Computed values

Crystal	Space group	Case	Functional	Remark	Result
ZrSnS₄	-	free-standing 2D crystal, +2.4% in-plane uniaxial strain perpendicular to the shortest lattice vector, other dimensions fixed	GGA-PBEsol	without LO-TO splitting	highest zone-center phonon 339 cm⁻¹
CdNi₂Br₆	-	free-standing 2D crystal, uniaxial ΔL/L0 = +1% along the in-plane direction orthogonal to a shortest lattice vector	GGA-PBEsol	-	largest spin moment on one atom 1.341 μB; energy relative to the unstrained cell 0.390 meV/atom; uniaxial stress, positive in tension 0.392 N/m
BaFe2TiO6	R3	-1% uniaxial strain along [0001]	HSEsol	-	calculated smallest direct gap 3.161 eV; largest spin moment on one atom 4.109 μB
MoReS₄	-	free-standing 2D crystal, isotropic in-plane strain of +1%	LDA	-	density of states within about 0.2 eV of the Fermi level 0.507 states/eV per atom; energy relative to the unstrained cell 2.171 meV/atom; mean in-plane stress, positive in tension 1.118 N/m